{"formula": "Sc4NiPd3 intermetallic", "sg": "P4/mmm, #123", "xc": "r2SCAN meta-GGA", "average QTAIM atomic volume of Sc [Å³]": 10.9, "average QTAIM atomic volume of Ni [Å³]": 21.4, "average QTAIM atomic volume of Pd [Å³]": 24.5}
{"formula": "Ge6Nb10S", "sg": "P-31m, #162", "xc": "r2SCAN meta-GGA", "average QTAIM atomic volume of Nb [Å³]": 15.1, "average QTAIM atomic volume of Ge [Å³]": 18.6, "average QTAIM atomic volume of S [Å³]": 16.7}
{"formula": "CoZn6 intermetallic", "sg": "Cmmm, #65", "xc": "r2SCAN meta-GGA", "average QTAIM atomic volume of Co [Å³]": 13.4, "average QTAIM atomic volume of Zn [Å³]": 14.2}
{"formula": "In2Ga intermetallic", "sg": "C2/m, #12", "xc": "r2SCAN meta-GGA", "average QTAIM atomic volume of In [Å³]": 25.1, "average QTAIM atomic volume of Ga [Å³]": 21.3}
{"formula": "(NH4)2CrF5·6H2O", "sg": "P-3c1, #165", "xc": "r²SCAN+U+rVV10", "average QTAIM atomic volume of N [Å³]": 17.6, "average QTAIM atomic volume of H [Å³]": 1.8, "average QTAIM atomic volume of Cr [Å³]": 7.8, "average QTAIM atomic volume of O [Å³]": 16.9, "average QTAIM atomic volume of F [Å³]": 16.9}
{"formula": "nickel silicide (Ni3Si2)", "sg": "Cmcm, #63", "xc": "r2SCAN meta-GGA", "average QTAIM atomic volume of Ni [Å³]": 11.1, "average QTAIM atomic volume of Si [Å³]": 11.1}
{"formula": "rubidium thallium iodide (Rb5TlI6)", "sg": "C2/m, #12", "xc": "r²SCAN+rVV10", "average QTAIM atomic volume of Rb [Å³]": 30.6, "average QTAIM atomic volume of Tl [Å³]": 35.5, "average QTAIM atomic volume of I [Å³]": 62.2}
{"formula": "RbTlMn2Br8", "sg": "P-3", "xc": "r²SCAN+U+rVV10", "average QTAIM atomic volume of Rb [Å³]": 31.7, "average QTAIM atomic volume of Tl [Å³]": 19.6, "average QTAIM atomic volume of Mn [Å³]": 15.1, "average QTAIM atomic volume of Br [Å³]": 37.7}
{"formula": "palladium zinc bismuth arsenide (Pd7ZnBi2As2)", "sg": "C2/m, #12", "xc": "r2SCAN meta-GGA", "average QTAIM atomic volume of Pd [Å³]": 17.8, "average QTAIM atomic volume of Zn [Å³]": 11.7, "average QTAIM atomic volume of Bi [Å³]": 25.4, "average QTAIM atomic volume of As [Å³]": 19.1}
{"formula": "scandium chromium silicide (Sc2Cr4Si5)", "sg": "Ibam, #72", "xc": "r2SCAN meta-GGA", "average QTAIM atomic volume of Sc [Å³]": 10.0, "average QTAIM atomic volume of Cr [Å³]": 11.5, "average QTAIM atomic volume of Si [Å³]": 17.0}
{"formula": "Tl2Ag2TiSe4", "sg": "C222", "xc": "r²SCAN+rVV10", "average QTAIM atomic volume of Tl [Å³]": 31.5, "average QTAIM atomic volume of Ag [Å³]": 21.9, "average QTAIM atomic volume of Ti [Å³]": 10.4, "average QTAIM atomic volume of Se [Å³]": 31.2}
{"formula": "cerium cobalt germanide (CeCoGe3)", "sg": "I4mm, #107", "xc": "r2SCAN meta-GGA", "average QTAIM atomic volume of Ce [Å³]": 20.2, "average QTAIM atomic volume of Co [Å³]": 14.1, "average QTAIM atomic volume of Ge [Å³]": 18.7}